Computed values

acetic acid adsorbed on Si(100)-(2×1), with one H on each dimer atom, coverage 0.85 per nm², intact by r²SCAN+rVV10 (remark: at best metastable, as a reacted form is lower in r2SCAN+rVV10) => closest nonbonded contact between adsorbate O and surface Si 3.16 Å, largest adsorption-induced change in C-O bond length -0.010 Å, largest adsorption-induced change in C-H bond length 0.006 Å, largest-magnitude change in C-C bond length on adsorption (signed) -0.002 Å
Ti₃Si in P4₂/n by rev-vdW-DF2 => maximum phonon frequency without LO-TO splitting 397 cm⁻¹, zero-point vibrational energy 0.043 eV per atom, molar vibrational entropy at 298 K (per mole of formula units) 104.8 J/(mol K)
Ir in Fm3̄m, Sc replacing Ir at the coherent twin interface with (111) twin plane by PBEsol on r²SCAN geometries (remark: not checked against measurements; the reference site may not be converged) => segregation energy at the site closest to the fault plane (negative = bound) -0.131 eV, segregation energy at the lowest-energy site near the fault (negative = bound) -0.158 eV
amorphous indium-zinc oxide (1:5 In:Zn), In atom (neighbours O at 2.10, 2.11, 2.18, 2.22 and 2.34 Å; nearest metal Zn at 3.01 Å; 6.63 Å from the defect) at an O vacancy (charge +1; the missing O was bonded to 2 In and 2 Zn; nearest metals Zn at 2.0 Å, In at 2.3 Å, Zn at 2.5 Å, In at 2.9 Å and Zn at 3.3 Å) by HSE06 on r²SCAN geometries (remark: not checked against measurements; a learned potential made the glass; it may ionize in a larger cell; this method's Ga and In couplings were 30 to 70% too small in two measured radicals; the isotropic part lacks core polarization; this form is never the stable one in HSE06) => ¹¹⁵In Fermi contact hyperfine coupling 86.0 MHz, principal hyperfine parameter Aii of ¹¹⁵In (smallest in magnitude) 86.0 MHz, ¹¹⁵In hyperfine coupling tensor principal component (intermediate in magnitude) 86.0 MHz, ¹¹⁵In A-tensor principal value (largest by absolute value) 87.0 MHz
TiAl in P4/mmm, C migration by the interstitial mechanism, in the fastest direction, within the (001) plane by RPBE + harmonic transition-state theory on rescaled r²SCAN geometries and vibrations (remark: not checked against measurements; run without spin, though r2SCAN would give the crystal moments; reaching this path from the most stable site may cost more) => log10 of the diffusion coefficient in m²/s at 100 °C -37.5, log10 of the diffusion coefficient in m²/s at 400 °C -23.4, log10 of the diffusion coefficient in m²/s at 800 °C -16.6, Arrhenius activation energy Ea of diffusion at 400 °C 2.38 eV, log₁₀ of the diffusivity prefactor in m²/s at 400 °C -5.5
single NH₃ molecule on a pristine freestanding hexagonal SiO₂ bilayer, at the transition state for passing through by r²SCAN+rVV10 => harmonic wavenumber of guest mode 7 in descending order of frequency (sheet held fixed) 513 cm⁻¹, harmonic wavenumber of guest mode 8 in descending order of frequency (sheet held fixed) 361 cm⁻¹, harmonic wavenumber of guest mode 9 in descending order of frequency (sheet held fixed) 284 cm⁻¹, harmonic wavenumber of guest mode 10 in descending order of frequency (sheet held fixed) 208 cm⁻¹, imaginary frequency along the reaction coordinate with the sheet fixed 175 cm⁻¹
amorphous Al2O3 with 7.2 OH per nm², surface Al atom (bonded to 5 O, and to N of the adsorbate; 1.9 Å below the adsorbate-free surface's top heavy atom) beside intact adsorbed tBuNH2, coverage 0.90 per nm² by HSE06 ΔSCF on r²SCAN+rVV10 geometries (remark: one small patch, and a learned potential made the glass; the surface is metastable, as it has a lower form; its calibration, in a metal, may not carry over) => Al 2p3/2 core-level binding energy (CLBE, from the surface's pre-adsorption vacuum level, aligned to one measured peak) 79.81 eV
m-ZrO₂, Al_Zr defect, charge 0, spin 1/2, about C1 symmetry, nucleus: Al with 6 O at 1.86 to 2.11 Å, part of the defect, 2.11 Å from the atom with the most spin by HSE06 (remark: a lower, rearranged state exists; the isotropic part lacks core polarization) => a_iso(²⁷Al) -15.2 MHz, ²⁷Al dipolar hyperfine coupling b (A∥ = a_iso + 2b) 0.86 MHz
monoclinic HfO₂(1̄11) with hydroxyl coverages of 2.3 OH/nm² (terminal) and 2.3 OH/nm² (bridging), reaction O-H* + AlEt3 → O-AlEt2* + C2H6 (first ligand exchange), 1.31 nm² cell by transition-state theory on r²SCAN+rVV10 (remark: this method missed its lab check on barriers; other bonds change too) => log10 k_ads→TS (k in s⁻¹) at 100 °C 7.5, log10 k_ads→TS (k in s⁻¹) at 200 °C 8.5, log10 k_ads→TS (k in s⁻¹) at 300 °C 9.2, log10 k_ads→TS (k in s⁻¹) at 400 °C 9.7
ordinary oxygen site in the vicinity of the interface of amorphous Al₂O₃ on amorphous InGaZnO₄, 6.4 Å into the amorphous InGaZnO4 from interface 1, total charge +1, reaction: among the atoms of O-H, a step that breaks In-O, Zn-O and O-H and forms Zn-O and O-H by HSE06 (remark: one path at one site in one model; a more direct path may be much lower; not checked against measurements) => forward energy barrier 0.69 eV, reverse reaction barrier 0.36 eV
the reaction Ru(Me-amd)* → Ru(CH3NC(CH2)NCH3)* + H* on Ru(10-11), Me-amd: N,N'-dimethylacetamidinate by rev-vdW-DF2 => C–H distance in the transition state, breaking bond 1.45 Å, imaginary frequency of the transition state (magnitude, rigid slab) 724 cm⁻¹, total net Bader charge of the adsorbed species in the TS geometry -0.46 e, E_ZPE(TS) − E_ZPE(IS) -0.15 eV
amorphous-phase Ga₂O₃, O atom (neighbours Ga at 1.82 Å (which has 4 O), Ga at 1.87 Å (5 O), Ga at 1.94 Å (5 O); 3.14 Å from the defect) at an O vacancy (charge +2; the missing O was bonded to 3 Ga; nearest metals Ga at 1.8 Å, Ga at 2.2 Å, Ga at 2.4 Å, Ga at 2.4 Å and Ga at 3.2 Å) by r²SCAN with a full core hole (remark: such values missed their lab check; a learned potential made the glass; includes a lasting rearrangement of the glass) => defect-induced shift of the same atom's O K-edge onset 0.65 eV, shift in the center of gravity of the O K-edge absorption relative to the same atom without the defect 0.55 eV